Computed values

Formula	Space group	Case	Theory	Remark	Substitution energy [eV]
CrB-type ZrAl	Cmcm, orthorhombic	Hf_Zr center, 1 in 12	SG4	doubtful: it includes the strain energy of another functional's geometry	0.14
TaZn3	P6_3/mmc, hexagonal	Mn_Ta center (site 2 of 2), 1 in 12	PBEsol	-	0.73